Task: estimate the ωB97X-D3(BJ) result for the gas-phase reaction Ta(CH3O)5 + HCOOH → Ta(CH3O)4(HCOO) + CH3OH.
Answer: Ta-O distance (reacting bond in the first reactant) 1.92 Å, Ta-O Mayer bond order (reacting bond in the first reactant) 1.05, Hirshfeld charge on the Ta in the first reactant 0.87 e, H-O distance (reacting bond in the second reactant) 0.97 Å and H-O Mayer bond order (reacting bond in the second reactant) 0.95

Task: estimate the ωB97X-D3(BJ) result for the gas-phase protolysis TaH3Cp2 + HCOOH → TaH3(HCOO)Cp + CpH.
Answer: Ta-O distance (new bond in the first product) 2.17 Å, Ta-O Mayer bond order (new bond in the first product) 0.95, Hirshfeld charge on the Ta in the first product 0.42 e, H-C distance (new bond in the second product) 1.11 Å and H-C Mayer bond order (new bond in the second product) 0.92

Q: What does B3LYP-D4/C-PCM give for the first transition state in the aqueous cleavage of the Ta-O bond of TaO(OH)2-OTaO(OH)2 (a cluster model of Ta2O5) by NH3 (3 further explicit waters, etchant at 1 mol/L, a path on which the metal first binds the new group; at this point: Ta-N forms and H transfer)?
A: The Ta-O distance (bond to the leaving group) is 2.107 Å, the magnitude of the imaginary frequency is 131 cm-1, the Ta-N distance (forming bond) is 3.085 Å and the angle between the forming bond and the bond to the leaving group is 63 degrees.

Task: estimate the B3LYP-D4/C-PCM result for the first transition state in the aqueous cleavage of the Ta-O bond of TaO(OH)2-OTaO(OH)2 (a cluster model of Ta2O5) by H3PO4 (4 further explicit waters, etchant at 1 mol/L, a path on which the metal first binds the new group; at this point: Ta-O forms).
Answer: Ta-O distance (bond to the leaving group) 1.910 Å, magnitude of the imaginary frequency 82 cm-1, Ta-O distance (forming bond) 3.034 Å and angle between the forming bond and the bond to the leaving group 75 degrees

Task: estimate the B3LYP-D4/C-PCM result for the second intermediate in Ta–O bond cleavage of TaO(OH)2-OTaO(OH)2 (Ta2O5 cluster model) by HF in water (6 further explicit waters, etchant at 1 mol/L, a path on which the metal first binds the new group; at this point: with the bond whole and a new group other than water on the metal).
Answer: Ta-O distance (bond to the leaving group) 2.140 Å, Ta-F distance (new bond) 2.001 Å and angle between the new bond and the bond to the leaving group 81 degrees